DFT results

When the P_i defect in cubic scandium oxide is calculated with r2SCAN meta-GGA, the nearest-neighbor P-O distance (charge state +5) is 1.53 Å, the nearest-neighbor P-O distance (charge state +3) is 1.61 Å, the nearest-neighbor P-O distance (charge state +1) is 1.72 Å and the nearest-neighbor P-O distance (charge state -1) is 1.66 Å.
We ran DD-RSH-CAM on interstitial P in B-Nb2O5 (C2/c) (remark: this charge state isn't settled) and found that its nearest-neighbor P-O distance (charge state +5) is 1.67 Å, its nearest-neighbor P-O distance (charge state +4) is 1.66 Å, its nearest-neighbor P-O distance (charge state +2) is 1.56 Å, its nearest-neighbor P-O distance (charge state +1) is 1.56 Å and its nearest-neighbor P-O distance (charge state -1) is 1.76 Å.
We ran DD-RSH-CAM on the P_Ti defect in macedonite (lead titanate) and found that its nearest-neighbor P-O distance (charge state +1) is 1.52 Å, its P off-site displacement, q = +1 is 0.51 Å, its nearest-neighbor P-O distance (charge state 0) is 1.51 Å, its P off-site displacement, q = 0 is 0.52 Å, its nearest-neighbor P-O distance (charge state -1) is 1.56 Å and its P off-site displacement, q = -1 is 0.48 Å.
We ran DD-RSH-CAM on the P_Li defect in LiNbO3-type lithium tantalate (remark: this charge state isn't settled) and found that its nearest-neighbor P-O distance (charge state +4) is 1.69 Å, its P off-site displacement, q = +4 is 0.34 Å, its nearest-neighbor P-O distance (charge state +2) is 1.59 Å and its P off-site displacement, q = +2 is 1.23 Å.
When the P_i defect in ferroelectric lithium niobate (R3c) is calculated with HSE06 hybrid DFT (remark: this charge state isn't settled), the nearest-neighbor P-O distance (charge state +5) is 1.54 Å, the nearest-neighbor P-O distance (charge state +3) is 1.57 Å, the nearest-neighbor P-O distance (charge state +2) is 1.56 Å and the nearest-neighbor P-O distance (charge state -2) is 1.77 Å.
When P on Mg's site in MgO (Fm-3m) is calculated with HSE06 hybrid DFT (remark: this charge state isn't settled), the nearest-neighbor P-O distance (charge state +3) is 1.75 Å, the P off-site displacement, q = +3 is 0.00 Å, the nearest-neighbor P-O distance (charge state +1) is 1.71 Å and the P off-site displacement, q = +1 is 0.34 Å.
When interstitial P in rutile TiO2 (P42/mnm) is calculated with DD-RSH-CAM (remark: this charge state isn't settled), the nearest-neighbor P-O distance (charge state +5) is 1.52 Å and the nearest-neighbor P-O distance (charge state +4) is 1.52 Å.
We ran DD-RSH-CAM on the P_Cu defect in cuprite cuprous oxide (remark: this charge state isn't settled) and found that its nearest-neighbor P-O distance (charge state +1) is 1.59 Å, its P off-site displacement, q = +1 is 0.78 Å, its nearest-neighbor P-O distance (charge state -1) is 1.56 Å, its P off-site displacement, q = -1 is 0.90 Å, its nearest-neighbor P-O distance (charge state -2) is 1.57 Å and its P off-site displacement, q = -2 is 0.99 Å.